When Mn2FeAl (space group Pmm2, No. 25) is calculated with r2SCAN, the computed band gap is 0.0 eV.
We ran r2SCAN on Cs4TeO5 (space group I4, No. 79) and found that its computed band gap is 2.4 eV.